Computed values

| compound | system | theory | ⟨dNN⟩ [angstrom] | d_min(V–first shell) [angstrom] | longest center-to-vertex distance in the V coordination polyhedron [angstrom] |
|---|---|---|---|---|---|
| D022 VAl3 | [100], [001] shear strain component = +4.5% | r²SCAN | 2.640 | 2.648 | 2.854 |